1. Cs2Ge2Cl3Br3 in Cm, +1.5% shear strain between [001] and [010]: revPBE (remark: doubtful: the gap is so narrow that the bands may be inverted) mean electron effective mass 0.09 m_e